Simulation summary

When Al(CH$_3$CH(CH$_2$)CH$_3$)* + H* → Al* + CH$_3$CH(CH$_3$)CH$_3$* at the Al-terminated Ni$_2$Al$_3$(10$\bar{1}$1) surface is calculated with optB88-vdW//rev-vdW-DF2 (remark: the same calculation in rev-vdW-DF2 missed its lab check), the reaction barrier referenced to the separately adsorbed reactants is 1.94 eV.

When the reaction MoH2Cp2* + H* → MoHCp2* + H2* on Mo/Si-terminated tetragonal MoSi2(110) is calculated with rev-vdW-DF2 (remark: this method missed its lab check), the reaction barrier referenced to the separately adsorbed reactants is 0.36 eV.

We ran RPBE//rev-vdW-DF2 on Hf(NH$_2$)F$_4$* + H* → Hf(NH$_2$)F$_3$* + HF* on HfN(100) (Hf/N termination) (remark: a much lower path may exist; the path's real top is probably higher; probably too high; only an estimate, as no saddle converged; a reactant or product has no intact minimum) and found that its reaction barrier referenced to the separately adsorbed reactants is 4.25 eV.

We ran optB88-vdW//rev-vdW-DF2 on the reaction TiI4* + Si* → TiI3* + SiI* on Si/Ti-terminated Ti5Si3(0001) (remark: the same calculation in rev-vdW-DF2 missed its lab check; the program warned about an electronic state; only an estimate, as no saddle converged) and found that its reaction barrier referenced to the separately adsorbed reactants is 0.49 eV.

We ran RPBE//rev-vdW-DF2 on the reaction Rh(MeCp)(chd)* + O* → Rh(MeCp)* + cyclo[CH(O)CHCH2CH2CHCH]* on Rh(211) precovered with 7.9 O per nm² (1.78 nm² cell, chd: 1,3-cyclohexadiene) (remark: the layer rearranges into a higher form than its reference, and a lower one may exist; an adsorbate's ring lies on the surface, and has nearly left its metal; the barrier may be too low, as DFT didn't follow the whole path; an earlier saddle may be higher) and found that its reaction barrier referenced to the separately adsorbed reactants is 1.18 eV.

We ran rev-vdW-DF2 on the reaction C2H4* + O* → CH2CH* + OH* on Ir(100) (remark: this method missed its lab check) and found that its reaction barrier referenced to the separately adsorbed reactants is 0.93 eV.

When the surface reaction CH$_3$NC(CH$_3$)O(ads) + O(ads) → CH$_3$C(O)NCH$_2$(ads) + OH(ads) on Cu(111) is calculated with r2SCAN+rVV10//rev-vdW-DF2 (remark: the same calculation in rev-vdW-DF2 missed its lab check), the reaction barrier referenced to the separately adsorbed reactants is 1.14 eV.

We ran RPBE//rev-vdW-DF2 on the reaction Al(CH3CH(CH2)CH3)3I* + ZrI3* → Al(CH3CH(CH2)CH3)2I* + Zr(CH3CH(CH2)CH3)I3* on Al-terminated D023-ZrAl3(110) (remark: an adsorbate has partly split) and found that its reaction barrier referenced to the separately adsorbed reactants is 1.69 eV.